compound & symmetry & functional & remark & bulk over shear modulus & longitudinal sound speed [km/s] & transverse sound speed [km/s] & mean sound speed [km/s] & Debye temperature [K] & minimum lattice thermal conductivity [W/(m K)] \\
\hline
tetragonal Al$_2$CoIr$_2$MnZr$_2$ & P-4m2, No. 115 & r²SCAN & metallic, and in good metals electrons carry most of the heat & 2.37 & 5.21 & 2.71 & 3.03 & 361 & 0.95 \\